First-principles data

| formula | symmetry | method | result |
|---|---|---|---|
| Nb2AuGa3 | P63/mmc | DFT (r2SCAN) | interband contribution to ε_2 at 3 eV 15; interband contribution to ε_2 at 5 eV 15 |
| Zn2MgSb2 | P-3m1, no. 164 | DFT (r2SCAN) | volume 23 Å³ per atom |
| Al2AgPtLa | P4/nmm, no. 129 | DFT (r2SCAN) | 4d orbital population per Ag atom (occupied states) 9.7; band center ε_4d − E_F of occupied Ag states -5.26 eV; 3p orbital population per Al atom (occupied states) 2.2; band center ε_3p − E_F of occupied Al states -2.69 eV |
| AlY5Si5 | Cmcm, no. 63 | DFT (r2SCAN) | free-carrier plasma energy without interband screening 2.58 eV; unscreened plasma energy (minimum over polarisation directions) 2.20 eV; first (lowest) plasmon energy 15.19 eV; α_s (opaque sample) 51 %; luminous transmittance T_lum for a 10 nm thin film 25 %; width of the photon-energy range with hyperbolic dispersion 0.00 eV |
| Bi3SnPd4Ba2 | P-4m2, no. 115 | r²SCAN+rVV10 | 400–700 nm absorption cross section per volume of a sphere in water in the small-particle limit 27 μm²/μm³; 700–1350 nm absorption cross section per volume of a sphere in water in the small-particle limit 7.0 μm²/μm³ |
| BiGeSbO6 | P312, no. 149 | DFT (r2SCAN) | 4p orbital population per Ge atom (occupied states) 0.9; centre of gravity of the occupied Ge 4p states with respect to the top of the valence band -5.07 eV; 5s orbital population per Sb atom (occupied states) 0.7; centre of gravity of the occupied Sb 5s states with respect to the top of the valence band -8.58 eV; 5p orbital population per Sb atom (occupied states) 1.1; centre of gravity of the occupied Sb 5p states with respect to the top of the valence band -5.16 eV |
| V8Nb3Ta | P3m1, no. 156 | DFT (r2SCAN) | bulk modulus K 200 GPa |
| Zn4MoHf5 | P4/mmm, no. 123 | DFT (r2SCAN) | Hf-5d N(E_F) per eV per Hf atom 0.55; Mo-4d N(E_F) per eV per Mo atom 0.69; Zn-3d N(E_F) per eV per Zn atom 0.010 |
| Sc8GeTe4Se3 | R-3m, no. 166 | DFT (r2SCAN) | worst-axis ρ_0λ 40.9 ×10⁻¹⁶ Ω m² |
| C4H7BF2N2O2 | P21/c, no. 14 | r²SCAN+rVV10 | NN C–H separation 1.08 angstrom; NN C–N separation 1.29 angstrom; NN C–O separation 1.30 angstrom; NN O–N separation 1.36 angstrom; NN B–F separation 1.37 angstrom |
| Ag2HgSnSe2S2 | Fmm2 | HSE06 with spin–orbit coupling | effective mass of electrons 0.11 m0 |
| cesium bromate | R3m, no. 160 | DFT (r2SCAN) | bulk modulus K 20 GPa |